DFT results

| Formula | Space group | Method | Bulk modulus K [GPa] |
|---|---|---|---|
| MgHfSn | P63/mmc | r2SCAN | 86 |
| cubic Ag₃Al | Pm3̄m, No. 221 | r2SCAN | 110 |